Simulation summary

Within HSE, a (11-20) slab of BaPtAl2 (space group R3m, No. 160) (8.7 Å thick layer) (remark: doubtful: it includes the strain energy of another functional's geometry) is found to have a surface energy γ of 0.84 J/m^2.
Within LDA, the (11-20) surface of RuIrPd (space group P3m1) (4.1 Å film) (remark: doubtful: it includes the strain energy of another functional's geometry) is found to have a surface energy γ of 3.37 J/m^2.
Within LDA, the (100) surface of IrCo7Ni2 (space group C2/m) (18.7 Å film) (remark: doubtful: it includes the strain energy of another functional's geometry) is found to have a surface energy γ of 3.56 J/m^2.
Within r2SCAN+SOC, a (11-20) slab of β-Nb2C (10.8 Å thick layer) (remark: doubtful: it includes the strain energy of another functional's geometry) is found to have a surface energy γ of 3.36 J/m^2.
The (100) surface of CeAgSi2 (space group Cmcm) (8.3 Å film) was studied in GGA-PBEsol, where its surface energy γ equals 1.63 J/m^2.
Within HSE12, the (11-20) surface of Fe3Ga2 (space group R-3m) (8.1 Å film) (remark: doubtful: it includes the strain energy of another functional's geometry) is found to have a surface energy γ of 1.29 J/m^2.
Within GGA-PBEsol, a (100) slab of SrMg2PtGe (space group I4mm, No. 107) (4.4 Å thick layer) is found to have a surface energy γ of 0.96 J/m^2.
The (110) surface of Pt4Cu (space group I4/m) (12.9 Å film) was studied in r2SCAN+rVV10, where its surface energy γ equals 2.71 J/m^2.
Within r²SCAN, a (10-11) slab of RaCd2Sb2 (space group P-3m1, No. 164) (11.1 Å thick layer) is found to have a surface energy γ of 0.30 J/m^2.
Within GGA-PBEsol, the (010) surface of In2PSb (space group P21/m) (11.0 Å film) is found to have a surface energy γ of 0.47 J/m^2.
A (11-20) slab of PtCu2 (space group P-3m1, No. 164) (6.7 Å thick layer) was studied in GGA-PBEsol, where its surface energy γ equals 2.09 J/m^2.
A (100) slab of Hf2NiZnN (space group P4/nmm, No. 129) (6.8 Å thick layer) was studied in r²SCAN, where its surface energy γ equals 1.87 J/m^2.